Simulation summary

Task: estimate the r2SCAN+SOC result for a nickel-on-zinc substitution (site 3 of 3) in La₂MgSi₃Zn₄ (space group P4̄m2, no. 115) (x_Ni = 12.5%) (remark: doubtful).
Answer: DOS within ~0.4 eV of EF 0.239 states/eV per atom

Task: estimate the r2SCAN+rVV10 result for Ga₃Ge₂PtSr₃ (space group P31m, no. 157).
Answer: DOS within ~0.4 eV of EF 0.376 states/eV per atom